First-principles data

[r2SCAN] CsRuO3 in R-3m, #166: density = 5.469 g/cm³, mean distance to the nearest neighbour = 2.162 Å, lattice constant a = 5.433 Å, lattice constant c = 20.09 Å, mean distance from the Cs site to its 9 nearest neighbours = 3.155 Å
[PBEsol] Cr2TiTaN4 in Cm, #8: density = 8.760 g/cm³, mean distance to the nearest neighbour = 2.052 Å, lattice constant a = 19.33 Å, lattice constant b = 2.985 Å, lattice constant c = 5.133 Å, β of the conventional cell = 95.36 °
[HSE06] CsRbPtH4 in I-4m2, #119: density = 4.271 g/cm³, mean distance to the nearest neighbour = 2.062 Å, lattice constant a = 6.201 Å, lattice constant c = 8.443 Å, mean distance from the Pt site to its 4 nearest neighbours = 1.650 Å
[PBEsol] KInAs in C2/m, #12: density = 4.152 g/cm³, mean distance to the nearest neighbour = 2.903 Å, lattice constant a = 11.08 Å, lattice constant b = 4.325 Å, lattice constant c = 7.776 Å, β of the conventional cell = 100.8 °
[PBEsol] Cd5S2Se2Te in P1: density = 6.752 g/cm³, mean distance to the nearest neighbour = 2.669 Å, lattice constant a = 6.959 Å, lattice constant b = 7.891 Å, lattice constant c = 8.932 Å
[r²SCAN+D3(BJ)] CS2 in Pnma, #62: density = 1.623 g/cm³, mean distance to the nearest neighbour = 1.552 Å, lattice constant a = 8.404 Å, lattice constant b = 6.521 Å, lattice constant c = 5.684 Å, mean distance from the S site to its first shell of neighbours = 1.552 Å [lab value: CS2 (phase not stated): density 1.5539 g/cm³ (157.5 K)]
[r2SCAN] Hf3Rh2PtAl3 in P-62m, #189: density = 11.07 g/cm³, mean distance to the nearest neighbour = 2.648 Å, lattice constant a = 7.094 Å, lattice constant c = 3.501 Å, mean distance from the Pt site to its 6 nearest neighbours = 2.546 Å
[r2SCAN] BaVS3 in Pm-3m, #221: density = 4.411 g/cm³, mean distance to the nearest neighbour = 2.571 Å, lattice constant a = 4.749 Å, mean distance from the S site to its 2 nearest neighbours = 2.374 Å [lab value: BaVS3 (hexagonal, P63/mmc): density 4.28 g/cm³ (X-ray diffraction)]
[HSE06] Ta4Fe2NiPdSn4 in I-4, #82: density = 11.42 g/cm³, mean distance to the nearest neighbour = 2.547 Å, lattice constant a = 5.993 Å, lattice constant c = 11.95 Å, mean distance from the Fe site to its 8 nearest neighbours = 2.563 Å
[r2SCAN] BeHgSn2As4 in I-4, #82: density = 6.149 g/cm³, mean distance to the nearest neighbour = 2.421 Å, lattice constant a = 5.850 Å, lattice constant c = 11.79 Å, mean distance from the Hg site to its 4 nearest neighbours = 2.628 Å
[PBEsol] FeHfF6 in R-3, #148: density = 4.435 g/cm³, mean distance to the nearest neighbour = 1.996 Å, lattice constant a = 5.690 Å, lattice constant c = 13.95 Å, mean distance from the Fe site to its 6 nearest neighbours = 2.040 Å [lab value: c = 14.03 Å (LiSbF6 type, low-temperature form, at or below 258 K)]
[r²SCAN+D3(BJ)] ZrTi2SnTe8 in P2: density = 6.153 g/cm³, mean distance to the nearest neighbour = 2.798 Å, lattice constant a = 6.591 Å, lattice constant b = 7.947 Å, lattice constant c = 6.835 Å, β of the conventional cell = 90.57 °
[PBEsol] cubic BaZrO3 in Pm-3m, #221, initialized in the P4/mbm phase: density = 6.277 g/cm³, mean distance to the nearest neighbour = 2.264 Å, lattice constant a = 4.182 Å, shortest distance from Zr to another atom = 2.091 Å [lab value: density 6.26 g/cm³ (pycnometry), a = 4.192 Å (cubic perovskite)]
[PBEsol] Hf2PdZn in Fm-3m, #225: density = 12.48 g/cm³, mean distance to the nearest neighbour = 2.837 Å, lattice constant a = 6.553 Å, mean distance from the Hf site to its 8 nearest neighbours = 2.837 Å
[r2SCAN] MgCoMn2B in P4/mmm, #123: density = 5.153 g/cm³, mean distance to the nearest neighbour = 2.154 Å, lattice constant a = 4.164 Å, lattice constant c = 3.790 Å, mean distance from the Mn site to its 2 nearest neighbours = 2.082 Å
[r2SCAN] Pt2Ge3Se5 in R-3m, #166: density = 8.367 g/cm³, mean distance to the nearest neighbour = 2.682 Å, lattice constant a = 3.866 Å, lattice constant c = 46.12 Å, mean distance from the Pt site to its 6 nearest neighbours = 2.625 Å
[PBEsol] Cs3ErV2O8 in P-3m1: density = 5.085 g/cm³, mean distance to the nearest neighbour = 2.031 Å, lattice constant a = 6.051 Å, lattice constant c = 8.196 Å, mean distance from the Cs site to its first shell of neighbours = 3.251 Å
[PBEsol] UZnGa in P63/mmc: density = 11.73 g/cm³, mean distance to the nearest neighbour = 2.730 Å, lattice constant a = 4.650 Å, lattice constant c = 5.643 Å, mean distance from the Zn site to its 11 nearest neighbours = 2.899 Å
[r2SCAN] MgZrIn in P4/nmm: density = 5.634 g/cm³, mean distance to the nearest neighbour = 3.114 Å, lattice constant a = 3.114 Å, lattice constant c = 14.00 Å, mean distance from the In site to its 12 nearest neighbours = 3.178 Å
[r2SCAN] Co3Cu5 in Pmm2, #25: density = 9.136 g/cm³, mean distance to the nearest neighbour = 2.464 Å, lattice constant a = 2.494 Å, lattice constant b = 4.105 Å, lattice constant c = 8.781 Å, mean distance from the Cu site to its 12 nearest neighbours = 2.523 Å
[r2SCAN] InTa3Bi5 in P6/mmm, #191: density = 10.71 g/cm³, mean distance to the nearest neighbour = 3.067 Å, lattice constant a = 5.821 Å, lattice constant c = 9.000 Å, mean distance from the Ta site to its 10 nearest neighbours = 2.951 Å
[HSE06] La2PbSnO6 in R3, #146: density = 7.130 g/cm³, mean distance to the nearest neighbour = 2.178 Å, lattice constant a = 5.980 Å, lattice constant c = 15.79 Å, mean distance from the Sn site to its 6 nearest neighbours = 2.098 Å
[HSE06+D3] C4Cl3CoO4Pb in R3, #146: density = 2.894 g/cm³, mean distance to the nearest neighbour = 1.585 Å, lattice constant a = 10.11 Å, lattice constant c = 9.421 Å, mean distance from the Pb site to its 4 nearest neighbours = 2.471 Å
[r2SCAN] Sc3RhRu2Ge3 in Amm2, #38: density = 7.451 g/cm³, mean distance to the nearest neighbour = 2.597 Å, lattice constant a = 3.603 Å, lattice constant b = 11.91 Å, lattice constant c = 6.833 Å, mean distance from the Ru site to its 12 nearest neighbours = 2.845 Å
[r²SCAN+D3(BJ)] SnZrS2Se2 in C2/m, #12: density = 4.830 g/cm³, mean distance to the nearest neighbour = 2.618 Å, lattice constant a = 13.85 Å, lattice constant b = 3.717 Å, lattice constant c = 6.505 Å, β of the conventional cell = 117.5 °
[PBEsol] ScTiFe2C in P4/mmm, #123 (remark: doubtful): density = 5.965 g/cm³, mean distance to the nearest neighbour = 2.104 Å
[r2SCAN] LiAs3O8 in C2/m, #12: density = 4.321 g/cm³, mean distance to the nearest neighbour = 1.721 Å, lattice constant a = 7.901 Å, lattice constant b = 5.285 Å, lattice constant c = 6.635 Å, β of the conventional cell = 93.62 °
[r2SCAN] HfSi in F-43m, #216: density = 6.226 g/cm³, mean distance to the nearest neighbour = 2.615 Å, lattice constant a = 6.040 Å, shortest distance from Hf to another atom = 2.615 Å [lab value: HfSi (FeB type, Pnma): density 10.27 g/cm³]
[HSE06] YSiNO2 in Imma: density = 5.730 g/cm³, mean distance to the nearest neighbour = 1.915 Å, lattice constant a = 5.071 Å, lattice constant b = 7.225 Å, lattice constant c = 5.156 Å, mean distance from the Y site to its 5 nearest neighbours = 2.370 Å
[PBEsol] MnCo in Pm-3m, #221, uniaxially strained by +4.5% along [001]: density = 8.408 g/cm³, mean distance to the nearest neighbour = 2.446 Å, shortest distance from Co to its first shell of neighbours = 2.446 Å, longest distance from Co to its first shell of neighbours = 2.446 Å, mean transverse strain = -1.452 %
[r2SCAN] Cr3Te2Se2 in C2/m, #12, magnetic moments reversed on every other (010) plane: density = 6.033 g/cm³, mean distance to the nearest neighbour = 2.606 Å
[PBEsol] La2Au3AlSn4 in P-4m2: density = 9.568 g/cm³, mean distance to the nearest neighbour = 2.838 Å, lattice constant a = 4.577 Å, lattice constant c = 11.36 Å, mean distance from the Au site to its first shell of neighbours = 2.740 Å